First-principles data

compound, space group, method, S-wave velocity of the polycrystalline material [km/s], Debye temperature from elastic constants [K]
tetragonal Y3CoZn2, "P4/mmm, tetragonal", DFT-PBEsol, 2.370, 287.8
tetragonal Sr2K2NiO2S2, "I4/mmm, tetragonal", DFT-PBEsol, 2.689, 334.8
cubic Sr3SnSe4, "Pm-3m, cubic", DFT-PBEsol, 2.333, 251.1
orthorhombic Al2TaNbO8, "Imm2, orthorhombic", PBEsol0+SOC, 4.554, 699.0
triclinic Al2Te2S, "P1, triclinic", DFT-PBEsol, 2.125, 232.8
orthorhombic CaMg2SeS2, "Immm, orthorhombic", PET-MAD-S 1.6 (machine-learned potential), 3.782, 454.8
monoclinic HfIn5Pt4, "C2/m, monoclinic", MACE-MPA-0 (machine-learned potential), 1.710, 208.3
orthorhombic Cd2Zn2S3Se, "Pmm2, orthorhombic", DFT-PBEsol, 2.185, 258.5
V2SiGe, P21, PET-OMAD-S (machine-learned potential), 3.571, 499.4
monoclinic La6P2SeS3, "C2, monoclinic", PET-OMAD-S (machine-learned potential), 2.135, 241.4
SrCa2PbTeSe3, Pm, DFT-PBEsol, 2.275, 245.6
Al2Ga2TiO8, C2/m, HSEsol, 4.528, 686.6
Rh3Pt3Au2Zn4, I4/mmm, PET-OMAD-S (machine-learned potential), 1.869, 259.4
monoclinic AlGaS2Te, "Cc, monoclinic", DFT-PBEsol, 2.277, 256.1
cubic CsRbMg2Cl6, "Fm-3m, cubic", DFT (LDA), 2.694, 309.8
orthorhombic InB4P5, "Imm2, orthorhombic", DFT-PBEsol, 4.720, 653.0
CoPdB2, Amm2, hybrid DFT (HSE06), 3.307, 532.9
Sc7InN8, Cmmm, DFT-PBEsol, 5.514, 808.0
monoclinic KLiMg3O4, "Cm, monoclinic", DFT-PBEsol, 3.976, 569.7
orthorhombic CaLaIrZn, "Amm2, orthorhombic", hybrid DFT (HSE06), 1.851, 211.0
TaAu4, C2/m, DFT (r2SCAN), 1.153, 150.9
orthorhombic BaSr3Bi2O, "Immm, orthorhombic", HSE12+SOC, 2.040, 209.5
monoclinic SrMgO4, "C2, monoclinic", DFT-PBEsol, 3.094, 450.0
RbKSe5, Cm, DFT-PBEsol, 1.587, 171.6